Simulation summary

## U2PbO4F4 (C2/m, #12)
r2SCAN+rVV10 results
shear modulus: 36 GPa
Young's modulus: 94 GPa